Computed values

## rhombohedral aluminum chromium fluoride (AlCrF6) in R-3
r2SCAN+U shifted to the HSE06 gap results
onset of direct absorption at 1 per μm: 5.84 eV
calculated onset above band gap: 0.22 eV
onset of direct absorption at 10 per μm: 8.13 eV
direct absorption at 589 nm: 0.00 per μm
efficiency of an ideal solar cell 0.5 μm thick by direct absorption: 0.0 %

## tetragonal cesium thallium lead fluoride (CsTlPbF4) in I4mm
r2SCAN shifted to the HSE06 gap results
onset of direct absorption at 1 per μm: 4.05 eV
calculated onset above band gap: 0.03 eV
onset of direct absorption at 10 per μm: 4.82 eV
direct absorption at 589 nm: 0.00 per μm
efficiency of an ideal solar cell 0.5 μm thick by direct absorption: 0.0 %

## C2H6CuISe in P21/c
r2SCAN+rVV10 shifted to the HSE06 gap results
onset of direct absorption at 1 per μm: 4.12 eV
calculated onset above band gap: 0.33 eV
onset of direct absorption at 10 per μm: 4.39 eV
direct absorption at 589 nm: 0.00 per μm
efficiency of an ideal solar cell 0.5 μm thick by direct absorption: 0.0 %

## trigonal Na1 O6 Te1 V1 in P-31c
r2SCAN shifted to the HSE06 gap results
onset of direct absorption at 1 per μm: 3.32 eV
calculated onset above band gap: 0.34 eV
onset of direct absorption at 10 per μm: 3.54 eV
direct absorption at 589 nm: 0.00 per μm
efficiency of an ideal solar cell 0.5 μm thick by direct absorption: 2.1 %

## BaSrSiSe4 in P21/m
r2SCAN+rVV10 shifted to the HSE06 gap results
onset of direct absorption at 1 per μm: 3.43 eV
calculated onset above band gap: 0.26 eV
onset of direct absorption at 10 per μm: 4.08 eV
direct absorption at 589 nm: 0.00 per μm
efficiency of an ideal solar cell 0.5 μm thick by direct absorption: 1.3 %

## K2NaIrF6 in I4/m
r2SCAN shifted to the HSE06 gap results
onset of direct absorption at 1 per μm: 4.87 eV
calculated onset above band gap: 0.24 eV
onset of direct absorption at 10 per μm: 8.92 eV
direct absorption at 589 nm: 0.00 per μm
efficiency of an ideal solar cell 0.5 μm thick by direct absorption: 0.0 %

## rhombohedral barium bismuth niobium oxide (Ba2BiNbO6) in R-3
r2SCAN shifted to the HSE06 gap with spin–orbit coupling results
onset of direct absorption at 1 per μm: 2.83 eV
calculated onset above band gap: 0.03 eV
onset of direct absorption at 10 per μm: 3.40 eV
direct absorption at 589 nm: 0.00 per μm
efficiency of an ideal solar cell 0.5 μm thick by direct absorption: 6.3 %

## tetragonal calcium copper fluoride (CaCuF4) in I4/mcm
r2SCAN shifted to the HSE06 gap results
onset of direct absorption at 1 per μm: 5.92 eV
calculated onset above band gap: 0.30 eV
onset of direct absorption at 10 per μm: 5.95 eV
direct absorption at 589 nm: 0.00 per μm
efficiency of an ideal solar cell 0.5 μm thick by direct absorption: 0.0 %